| formula | space group | functional | remark | energy of mixing ΔE_mix (reference states: Li2SO4 and Li2SeO4, both in space group P21/c) [meV/atom] |
|---|---|---|---|---|
| Li8Se3SO16 | P1 | DFT-PBE | doubtful: it includes the strain energy of another functional's geometry | 2.083 |